First-principles data

r2SCAN-D4//rev-vdW-DF2 predicts that the phase change BiI₃ (solid) → BiI₃ (gas) (R3̄, layered, Z(primitive) = 2) (remark: the same calculation in rev-vdW-DF2 missed its lab check on differences between like compounds) has a ΔE_sub (static, no vibrations) of 136.4 kJ mol⁻¹, a Δ_subH at 298 K of 131.5 kJ mol⁻¹ and a D4 dispersion correction to the static sublimation energy of 41.3 kJ mol⁻¹. rev-vdW-DF2 predicts that the sublimation 1/2 Zr2(NMe2)8(s) → ZrC8H24N4(g) (molecular solid, space group: C2/c, formula units per primitive cell: 2, packing: hypothetical, from the Hf analog) (remark: this method missed its lab check on differences between like compounds; this functional's sublimation energies depend on the pseudopotentials) has a ΔE_sub (static, no vibrations) of 106.9 kJ mol⁻¹ and a Δ_subH at 298 K of 100.7 kJ mol⁻¹. PBE0-D4//rev-vdW-DF2 gives solid Ir(C6H10)(C5H5) (C6H10 has SMILES C=C(C)C(=C)C) (molecular solid, space group: P21/c, formula units per primitive cell: 4, packing: hypothetical, from the Co analog) (remark: the same calculation in rev-vdW-DF2 missed its lab check on differences between like compounds) a ΔE_sub (static, no vibrations) of 87.1 kJ mol⁻¹, a Δ_subH at 298 K of 81.7 kJ mol⁻¹ and a D4 dispersion correction to the static sublimation energy of 91.4 kJ mol⁻¹. r2SCAN-D4//rev-vdW-DF2 predicts that the sublimation 1/2 Al2(C7H17N2O)2(Me)4(s) → AlC9H23N2O(g) (C7H17N2O has SMILES CN(C)CC([O-])CN(C)C) (molecular crystal, space group P-1, 1 formula unit per primitive cell, hypothetical packing copied from the In analogue, an ordered model of a disordered crystal) (remark: the same calculation in rev-vdW-DF2 missed its lab check on differences between like compounds) has a ΔE_sub (static, no vibrations) of 130.5 kJ mol⁻¹ and an approximate solid-to-gas enthalpy change at 298 K (static energy change − 2RT) of 125.6 kJ mol⁻¹. PBE0-D4//rev-vdW-DF2 gives solid Zn(C19H27N2)(Me) (C19H27N2 has SMILES c1ccc([N-]C2CCCCC2)c(=NC2CCCCC2)cc1) (molecular solid crystallizing in P1̄, primitive cell containing 4 formula units) (remark: the same calculation in rev-vdW-DF2 missed its lab check on differences between like compounds) a ΔE_sub (static, no vibrations) of 124.0 kJ mol⁻¹, an approximate solid-to-gas enthalpy change at 298 K (static energy change − 2RT) of 119.0 kJ mol⁻¹ and a D4 dispersion correction to the static sublimation energy of 145.4 kJ mol⁻¹. PBE0-D4//rev-vdW-DF2 predicts that the sublimation 1/2 Zn2(C6H12NS2)4(s) → ZnC12H24N2S4(g) (C6H12NS2 has SMILES CCN(C(=S)[S-])C(C)C) (molecular solid crystallizing in P21/c, primitive cell containing 2 formula units) (remark: the same calculation in rev-vdW-DF2 missed its lab check on differences between like compounds) has a ΔE_sub (static, no vibrations) of 150.4 kJ mol⁻¹ and a Δ_subH at 298 K of 147.8 kJ mol⁻¹. rev-vdW-DF2 predicts that the sublimation Al2(NEt2)2(tBu)2Cl2(s) → Al2(NEt2)2(tBu)2Cl2(g) (molecular crystal, space group P-1, 1 formula unit per primitive cell, hypothetical packing copied from the Ga analogue) (remark: this method missed its lab check on differences between like compounds; this functional's sublimation energies depend on the pseudopotentials) has a ΔE_sub (static, no vibrations) of 138.8 kJ mol⁻¹, a Δ_subH at 298 K of 135.9 kJ mol⁻¹, an intermolecular cohesive energy (molecules fixed in their crystal conformation) of 140.2 kJ mol⁻¹ and an energy of the gas-phase optimised molecule relative to the isolated molecule in its crystal conformation of -1.4 kJ mol⁻¹. PBE0-D4//rev-vdW-DF2 gives solid Ce(C5HMe4)3 (C5HMe4 has SMILES Cc1c(C)c(C)[cH-]c1C) (molecular crystal, space group R-3, 2 formula units per primitive cell) (remark: the same calculation in rev-vdW-DF2 missed its lab check on differences between like compounds) a ΔE_sub (static, no vibrations) of 126.6 kJ mol⁻¹, a Δ_subH at 298 K of 122.5 kJ mol⁻¹ and a D4 dispersion correction to the static sublimation energy of 145.5 kJ mol⁻¹. PBE0-D4//rev-vdW-DF2 gives solid In(C9H19N2)2Cl (C9H19N2 has SMILES CCC(=NC(C)C)[N-]C(C)C) (molecular solid, space group: C2/c, formula units per primitive cell: 2, packing: hypothetical, from the Al analog) (remark: the same calculation in rev-vdW-DF2 missed its lab check on differences between like compounds) a ΔE_sub (static, no vibrations) of 111.6 kJ mol⁻¹, an approximate solid-to-gas enthalpy change at 298 K (static energy change − 2RT) of 106.7 kJ mol⁻¹ and a D4 dispersion correction to the static sublimation energy of 125.2 kJ mol⁻¹. r2SCAN+rVV10//rev-vdW-DF2 predicts that the sublimation 1/2 Ti2(C6H15NSi)2(NMe2)4(s) → TiC10H27N3Si(g) (C6H15NSi has SMILES CC[Si]([N-2])(CC)CC) (molecular crystal, space group P21/c, 2 formula units per primitive cell) (remark: the same calculation in rev-vdW-DF2 missed its lab check on differences between like compounds) has a ΔE_sub (static, no vibrations) of 312.7 kJ mol⁻¹ and a Δ_subH at 298 K of 309.3 kJ mol⁻¹. r2SCAN-D4//rev-vdW-DF2 gives solid Ir(C16H27)(C2H4)2 (C16H27 has SMILES Cc1c(C(C)C)c(C(C)C)[c-](C)c1C(C)C) (molecular solid, space group: P21/c, formula units per primitive cell: 4, packing: hypothetical, from the Rh analog) (remark: the same calculation in rev-vdW-DF2 missed its lab check on differences between like compounds) a ΔE_sub (static, no vibrations) of 102.5 kJ mol⁻¹, an approximate solid-to-gas enthalpy change at 298 K (static energy change − 2RT) of 97.5 kJ mol⁻¹ and a D4 dispersion correction to the static sublimation energy of 75.2 kJ mol⁻¹. rev-vdW-DF2 gives the sublimation Cu2(C12H30N5Si2)2(s) → Cu2(C12H30N5Si2)2(g) (C12H30N5Si2 has SMILES CN(C)C(=N[Si](C)(C)C)N=C([N-][Si](C)(C)C)N(C)C) (molecular solid crystallizing in C2/c, primitive cell containing 2 formula units) (remark: this method missed its lab check on differences between like compounds; this functional's sublimation energies depend on the pseudopotentials) a ΔE_sub (static, no vibrations) of 179.8 kJ mol⁻¹, an approximate solid-to-gas enthalpy change at 298 K (static energy change − 2RT) of 174.8 kJ mol⁻¹, an intermolecular cohesive energy (molecules fixed in their crystal conformation) of 188.3 kJ mol⁻¹ and an energy of the gas-phase optimised molecule relative to the isolated molecule in its crystal conformation of -8.5 kJ mol⁻¹. PBE0-D4//rev-vdW-DF2 gives HgCl₂(s) (crystalline molecular solid, Pnma symmetry, primitive-cell Z = 4) (remark: the same calculation in rev-vdW-DF2 missed its lab check on differences between like compounds) a ΔE_sub (static, no vibrations) of 82.5 kJ mol⁻¹, a Δ_subH at 298 K of 78.9 kJ mol⁻¹ and a D4 dispersion correction to the static sublimation energy of 59.0 kJ mol⁻¹. PBE0-D4//rev-vdW-DF2 gives solid Ru(C5H4SiMe3)2 (C5H4SiMe3 has SMILES C[Si](C)(C)c1cc[cH-]c1) (molecular solid, space group: P21/c, formula units per primitive cell: 2, packing: hypothetical, from the Fe analog) (remark: the same calculation in rev-vdW-DF2 missed its lab check on differences between like compounds) a ΔE_sub (static, no vibrations) of 109.0 kJ mol⁻¹, an approximate solid-to-gas enthalpy change at 298 K (static energy change − 2RT) of 104.1 kJ mol⁻¹ and a D4 dispersion correction to the static sublimation energy of 132.2 kJ mol⁻¹. r2SCAN+rVV10//rev-vdW-DF2 predicts that solid Zr(C5H4tBu)2Cl2 (molecular crystal, space group P21, 2 formula units per primitive cell, hypothetical packing copied from the Ti analogue) (remark: the same calculation in rev-vdW-DF2 missed its lab check on differences between like compounds) has a ΔE_sub (static, no vibrations) of 144.0 kJ mol⁻¹ and an approximate solid-to-gas enthalpy change at 298 K (static energy change − 2RT) of 139.0 kJ mol⁻¹. r2SCAN-D4//rev-vdW-DF2 gives the sublimation Zn2(C8H18NO)2(Et)2(s) → Zn2(C8H18NO)2(Et)2(g) (C8H18NO has SMILES CC(CN(C)C)C(C)(C)[O-]) (molecular solid crystallizing in P21/c, primitive cell containing 2 formula units) (remark: the same calculation in rev-vdW-DF2 missed its lab check on differences between like compounds) a ΔE_sub (static, no vibrations) of 122.1 kJ mol⁻¹, a Δ_subH at 298 K of 118.8 kJ mol⁻¹ and a D4 dispersion correction to the static sublimation energy of 86.4 kJ mol⁻¹.